Compound  Symmetry  System  Theory  Remark  Result  expt.
MnAu  P4/mmm, #123  -  r²SCAN  -  average vacancy-set energy 0.96 eV  -
CuNi2O4  I4_1/amd, #141  -  HSE06  -  magnetic moment per atom 0.14 μ_B/atom  -
In36IrTe18Se17  P3m1, #156  -  r2SCAN+rVV10  -  volume 31.5 Å3/atom  -
AuSn8W7O32  P1, #1  (01-1)-oriented surface  r²SCAN  perhaps lowered by a distortion  surface energy γ 0.37 J/m^2  -
Sr8Mn3N8  C2/m  neutral N vacancy  r²SCAN  -  change in total cell magnetization due to one vacancy -0.88 Bohr magnetons  -
ordered Mg0.4Cd0.2Zn0.4S  Cmc2_1, #36  -  HSE06  -  theoretical E_gap 3.50 eV  -
β-Mn-type Mo3Al2C  -  (110)-oriented surface  r2SCAN+rVV10  -  vacuum work function 4.42 eV  -
Y2Hf2N3  R-3m, #166  -  r²SCAN  -  maximum local magnetic moment 0.13 Bohr magnetons; spontaneous magnetization 0.00 T; Fermi-level spin polarization magnitude 0.00 %  -
Mo3Zn3N  Fd-3m, #227  -  r2SCANh  -  volume 12.7 Å3/atom  -
MgHf3N4  Pm-3m, #221  -  r²SCAN  -  γ (most stable face and termination, N-rich limit) 1.53 J/m^2; work function Φ for the most stable facet and termination at the N-rich limit 2.19 eV  -
SrRhAl4Si2  P4/mmm, #123  (102)-oriented surface  r²SCAN  -  vacuum work function 4.10 eV  -
1T-germanium ditelluride  -  -  HSE06  -  theoretical E_gap 0.00 eV  GeTe2 (phase not stated): optical gap 0.84 eV (film, annealed at 60 °C, partly crystallised, Tauc plot)
Cu2CdGeTe2Se2  Fmm2  -  the study of doping limits (r2SCAN+rVV10, against HSE06's band edges)  -  n-type doping limit below the CBM 0.19 eV; lowest Fermi level attainable by p-type doping, referenced to the VBM -0.15 eV; lower of the n-type and p-type doping limits -0.15 eV  -
Ni47Ge16As  I4/mmm, #139  -  r²SCAN  -  theoretical E_gap 0.00 eV  -
Ta5Ga2C3  R-3m, #166  (01-12)-oriented surface  RPBE  -  DFT (RPBE) adsorption energy for H* -0.118 eV  -
In17RuSe27  P1, #1  -  r2SCAN+rVV10  -  ΔHf -0.64 eV atom⁻¹  -
Ni2GaS3  Cc, #9  Va_S^0  r²SCAN  -  change in total cell magnetization due to one vacancy 0.63 Bohr magnetons  -
Zr7O11N2  P1, #1  (-112)-oriented surface  r²SCAN  -  surface energy γ 1.16 J/m^2  -
gupeiite (triiron silicide)  -  (110)-oriented surface  RPBE  -  DFT (RPBE) adsorption energy for H* -0.68 eV; CH3 adsorption energy using the revised PBE functional of Hammer, Hansen and Nørskov 0.49 eV; H adsorption energy minus CH3 adsorption energy (RPBE) -1.18 eV  -
zircon-type gadolinium orthovanadate  -  (100)-oriented surface  r²SCAN  on (100), next to Gd and O  r2SCAN H2* dissociation barrier 1.73 eV; r2SCAN activation energy for H2 dissociation from the gas phase 1.591 eV; ETS for H2 dissociation in r2SCAN 1.59 eV  -
ScTiN2  C2/m  (31-1) surface  r²SCAN  -  surface energy γ 1.39 J/m^2  -
zinc tantalate (ZnTa2O6)  Imm2, #44  -  HSE06  -  electron complexity factor (HSE06) 1.5; minimum eigenvalue of the electron effective mass tensor at the HSE06 level 0.64 m_0; HSE06 electron effective mass along the heaviest direction 1.22 m_0; minimum same-k energy spacing from the lowest conduction band to the next near the conduction band minimum in HSE06 0.27 eV; assured HSE06 conduction-band complexity factor 1; assured conduction-band density of states effective mass at the HSE06 level 0.98 m_0  -
SrAg2GeS4  I222, #23  -  HSE06  -  theoretical E_gap 1.41 eV  SrAg2GeS4 (tetragonal): band gap 1.73 eV
MgNi4O8  R-3m, #166  element: Ni  PBEsol+U+V  -  average Hubbard interaction ⟨U⟩ by the linear-response (LR) method 9.44 eV; mean extended Hubbard parameter V for metal–ligand pairs (linear response) 1.19 eV; d-projected weight at the valence-band maximum (VBM) within PBEsol+U+V 17 %  -